Calculated properties

Zr8Al4C11 [P63/mmc]; r2SCAN; mass density: 5.64 g/cm3; signed distance to the hull of all other phases (positive above): 99 meV/atom; cohesive energy per atom: 6.94 eV per atom; DOS at the Fermi level: 0.16 per eV per atom
Pd2Te3 [R-3c]; PBEsol; mass density: 8.37 g/cm3; signed distance to the hull of all other phases (positive above): 54 meV/atom; DOS at the Fermi level: 0.40 per eV per atom
AgS3U [C2/m]; r2SCAN; mass density: 5.91 g/cm3; signed distance to the hull of all other phases (positive above): 8 meV/atom; cohesive energy per atom: 4.59 eV per atom
GeBr2Cl2 [F-43m]; r2SCAN+D4; mass density: 2.98 g/cm3; signed distance to the hull of all other phases (positive above): 22 meV/atom
Ag2Cd3SiSe6 [Cc]; r2SCAN+rVV10; mass density: 5.86 g/cm3; signed distance to the hull of all other phases (positive above): 14 meV/atom; cohesive energy per atom: 3.14 eV per atom
Al2Se4Te [I4/m]; r2SCAN+rVV10; mass density: 4.56 g/cm3; signed distance to the hull of all other phases (positive above): -2 meV/atom; cohesive energy per atom: 3.69 eV per atom
FFeO [P-6m2]; r2SCAN+U; mass density: 4.08 g/cm3; signed distance to the hull of all other phases (positive above): 95 meV/atom; vs experiment: FFeO (rutile, P42/mnm): density 4.55 g/cm³ (single crystal, X-ray density, X-ray cell)
HgAsP [P41212]; r2SCAN+rVV10; mass density: 6.91 g/cm3; signed distance to the hull of all other phases (positive above): 44 meV/atom; cohesive energy per atom: 2.41 eV per atom
B2TaTi [Amm2]; r2SCAN; mass density: 9.56 g/cm3; signed distance to the hull of all other phases (positive above): -10 meV/atom; cohesive energy per atom: 7.17 eV per atom; DOS at the Fermi level: 0.36 per eV per atom
AlFeN2 [P-4m2]; r2SCAN; mass density: 4.26 g/cm3; signed distance to the hull of all other phases (positive above): 56 meV/atom; cohesive energy per atom: 5.29 eV per atom
Tc [P63/mmc]; r2SCAN; mass density: 11.44 g/cm3; signed distance to the hull of all other phases (positive above): 2 meV/atom; cohesive energy per atom: 6.26 eV per atom; DOS at the Fermi level: 0.79 per eV per atom; vs experiment: Tc (hcp, P63/mmc): cohesive energy 7.13 eV per atom; Tc (hexagonal, P63/mmc): density 11.5 g/cm³ (293.15 K)
Cu4Te3 [R-3m]; rev-vdW-DF2; mass density: 6.90 g/cm3; signed distance to the hull of all other phases (positive above): 56 meV/atom; DOS at the Fermi level: 0.45 per eV per atom; vs experiment: Cu4Te3 (rickardite): density 7.54 g/cm³
KZn13 [Fm-3c]; r2SCAN; mass density: 6.59 g/cm3; signed distance to the hull of all other phases (positive above): -47 meV/atom; cohesive energy per atom: 1.53 eV per atom; DOS at the Fermi level: 0.12 per eV per atom
PdScZr2 [Cmcm]; r2SCAN; mass density: 6.57 g/cm3; signed distance to the hull of all other phases (positive above): 79 meV/atom; cohesive energy per atom: 5.25 eV per atom; DOS at the Fermi level: 0.82 per eV per atom
Ca2YSiO [Pnma]; r2SCAN; mass density: 3.46 g/cm3; signed distance to the hull of all other phases (positive above): 155 meV/atom; cohesive energy per atom: 4.68 eV per atom; DOS at the Fermi level: 0.64 per eV per atom
Ag2Se4SiZn [I-4]; r2SCAN; mass density: 5.38 g/cm3; signed distance to the hull of all other phases (positive above): 5 meV/atom; cohesive energy per atom: 3.22 eV per atom
HgTe3TlY [Cmcm]; r2SCAN; mass density: 7.24 g/cm3; signed distance to the hull of all other phases (positive above): 31 meV/atom; cohesive energy per atom: 3.12 eV per atom
CHf2S MAX phase; r2SCAN; mass density: 11.21 g/cm3; signed distance to the hull of all other phases (positive above): -45 meV/atom; cohesive energy per atom: 7.31 eV per atom; DOS at the Fermi level: 0.144 per eV per atom
Mg2O3V [P-3m1]; r2SCAN; mass density: 4.32 g/cm3; signed distance to the hull of all other phases (positive above): 12 meV/atom; cohesive energy per atom: 5.49 eV per atom
Nb9O40Sc10Ta [P2]; r2SCAN; mass density: 5.01 g/cm3; signed distance to the hull of all other phases (positive above): 0 meV/atom; cohesive energy per atom: 7.03 eV per atom
Se6TaV2 [P-31m]; r2SCAN+rVV10; mass density: 6.48 g/cm3; signed distance to the hull of all other phases (positive above): 6 meV/atom; cohesive energy per atom: 4.70 eV per atom; DOS at the Fermi level: 0.37 per eV per atom
BIr6Zn2 [Fm-3m]; r2SCAN; mass density: 17.53 g/cm3; signed distance to the hull of all other phases (positive above): 116 meV/atom; cohesive energy per atom: 5.82 eV per atom; DOS at the Fermi level: 0.69 per eV per atom
Ba5Nb4O15 [P-3m1]; r2SCAN; mass density: 6.24 g/cm3; signed distance to the hull of all other phases (positive above): -42 meV/atom; cohesive energy per atom: 6.48 eV per atom
NiPd2ZnAl2 [Pmc21]; r2SCAN; mass density: 8.12 g/cm3; signed distance to the hull of all other phases (positive above): 37 meV/atom; cohesive energy per atom: 4.28 eV per atom; DOS at the Fermi level: 0.34 per eV per atom